Simulation summary

Ba3CuRu2O9 (P21/m) / DFT (r2SCAN) / B/G ratio: 2.19 / longitudinal sound velocity vL: 5.15 km/s / transverse sound velocity: 2.74 km/s / average elastic wave velocity vm: 3.07 km/s / Debye temperature: 381 K / lower limit of lattice thermal conductivity: 1.0 W/(m·K)